First-principles data

Task: estimate the r2SCAN+rVV10 shifted to the HSE06 gap result for Cs2PaBr5Cl in I4mm.
Answer: optical absorption edge at 1 μm⁻¹ (direct transitions only) 4.44 eV, computed blueshift of the absorption onset from the bandgap 1.13 eV, optical absorption edge at 10 μm⁻¹ (direct transitions only) 6.22 eV, direct absorption coefficient at 589 nm 0.00 per μm and theoretical maximum power conversion efficiency of a 0.5 μm thick solar cell from direct absorption 0.0 %